DFT results

| Formula | System | Method | Result |
|---|---|---|---|
| α-aluminium oxide | C$_{\mathrm{O}}$-Ga$_{\mathrm{Al}}$ associate, charge 0, spin 1, about C1 symmetry, nucleus: O with 4 Al at 1.86 to 2.06 Å, 2.6 Å from the atom with the most spin | HSE06 | isotropic ¹⁷O hyperfine constant A$_{iso}$ -16.0 MHz; anisotropic ¹⁷O hyperfine coupling constant b (A∥ = a + 2b) -5.26 MHz; nuclear quadrupole coupling constant of ¹⁷O 2.51 MHz; quadrupolar asymmetry parameter η$_{Q}$ 0.28; Voronoi spin population of the atom 0.062 electrons; spin-up minus spin-down s occupation in the atom's PAW sphere 0.004 electrons |
| baddeleyite (zirconium oxide) | Ti$_{\mathrm{Zr}}$-F$_{\mathrm{i}}$ associate, charge -2, spin 1/2, about C1 symmetry, nucleus: O with 1 Ti at 1.97 Å and 2 Zr at 2.06 to 2.10 Å, 1.97 Å from the atom with the most spin | PBEsol on HSE06 geometries | isotropic ¹⁷O hyperfine constant A$_{iso}$ 3.69 MHz; anisotropic ¹⁷O hyperfine coupling constant b (A∥ = a + 2b) -0.32 MHz; nuclear quadrupole coupling constant of ¹⁷O -1.04 MHz; Voronoi spin population of the atom -0.002 electrons |